{"compound": "CsKZnO2", "space_group": "I4mm", "method": "r²SCAN", "largest normal-mode wavenumber at the simulation cell's Brillouin-zone center [1/cm]": 772.8}
{"compound": "AgInAl3", "space_group": "I4mm", "method": "PBEsol", "largest normal-mode wavenumber at the simulation cell's Brillouin-zone center [1/cm]": 368.7}